DFT results

## bare Cu(111) surface, ordered monolayer of the alkyne C10H18 (R-C≡CH → RCC* + ½ H2, R = octyl), coverage 5.21 molecules nm⁻², 2 per surface cell
rev-vdW-DF2 results
remark: this kind of calculation missed its lab check
SAM thickness (uncoated surface's top atom to molecules' top atom, H atoms excluded): 11.0 angstrom